Calculated properties

Ti$_{2}$PtNiGe$_{2}$ (#160) (+2% uniaxial strain along [0001], other dimensions held) was studied in r2SCAN, where its frequency of the lowest Γ-point optical mode (negative values denote imaginary frequencies) equals 110.4 cm-1.
Within HSE06, ZrFeRhGa (#216) is found to have a frequency of the lowest Γ-point optical mode (negative values denote imaginary frequencies) of 193.2 cm-1.
NiAs-type aluminum monophosphide (#194) (at 8 GPa) was studied in HSE12s, where its frequency of the lowest Γ-point optical mode (negative values denote imaginary frequencies) equals 221.5 cm-1.
Within PET-OMat-S (machine-learned potential), NiRhAl$_{2}$ (#160) is found to have a frequency of the lowest Γ-point optical mode (negative values denote imaginary frequencies) of 82.91 cm-1.
Within rVV10, Au2SiTe3 (Cmc21) is found to have a frequency of the lowest Γ-point optical mode (negative values denote imaginary frequencies) of 20.22 cm-1.
Nb10CoRh (C2/m) (-3% biaxial strain in the (100) plane) was studied in PBEsol, where its frequency of the lowest Γ-point optical mode (negative values denote imaginary frequencies) equals 68.62 cm-1.
ZrRuZn (P-62m) was studied in PET-OMat-S (machine-learned potential), where its frequency of the lowest Γ-point optical mode (negative values denote imaginary frequencies) equals 79.19 cm-1.
CsMg4Bi3 (P4/mmm) was studied in r2SCAN, where its frequency of the lowest Γ-point optical mode (negative values denote imaginary frequencies) equals 39.08 cm-1.
Ba6GeO8 (Fm-3m) was studied in PET-OMat-S+D3(BJ) (machine-learned potential), where its frequency of the lowest Γ-point optical mode (negative values denote imaginary frequencies) equals 18.80 cm-1.
Cs3RbCu2P2 (Pm) was studied in PET-MAD-S 1.6 (machine-learned potential), where its frequency of the lowest Γ-point optical mode (negative values denote imaginary frequencies) equals 43.95 cm-1.
Ag$_{2}$H$_{6}$As$_{2}$IBr (#6) was studied in r2SCAN, where its frequency of the lowest Γ-point optical mode (negative values denote imaginary frequencies) equals 16.89 cm-1, its ⟨ε$_{∞}$⟩ equals 3.869 and its zero-frequency electronic refractive index (directional average) equals 1.967.
CuGe2As3 (Cc) was studied in PBEsol, where its frequency of the lowest Γ-point optical mode (negative values denote imaginary frequencies) equals 53.50 cm-1.
YLuTaAsO$_{8}$ (#119) was studied in r2SCAN, where its frequency of the lowest Γ-point optical mode (negative values denote imaginary frequencies) equals 83.12 cm-1, its ⟨ε$_{∞}$⟩ equals 3.539, its zero-frequency electronic refractive index (directional average) equals 1.881 and its birefringence n$_{∥}$ − n$_{⊥}$ relative to the optic axis equals 0.145.
Within PBEsol, Sc$_{2}$RuPd (#123) is found to have a frequency of the lowest Γ-point optical mode (negative values denote imaginary frequencies) of 130.5 cm-1.
Within PBEsol, Zn4Te3O (P-43m) is found to have a frequency of the lowest Γ-point optical mode (negative values denote imaginary frequencies) of 62.92 cm-1.
Within PET-OMAD-S (machine-learned potential), MgBeGe$_{2}$As$_{4}$ (#82) (on the lattice of MgBeSn2As4) is found to have a frequency of the lowest Γ-point optical mode (negative values denote imaginary frequencies) of 85.68 cm-1.